Computed values

HSE03 run on MnPtS4 [C2/m] finished: magnetic moment = 0.50 μB per atom
LDA run on L12 PtNi3 [Pm-3m] finished: magnetic moment = 0.52 μB per atom; vs experimental value: saturation moment per atom = 0.38 μB (Cu3Au type (L1_2), ordered, annealed, ordered; extrapolated to 0 K)
GGA-PBEsol run on GdLuTi₄Ir₄ [P4/nmm], (2,2) superlattice finished: magnetic moment = 0.75 μB per atom
BEEF-vdW run on MoIr₂Co [Ama2] finished: magnetic moment = 0.19 μB per atom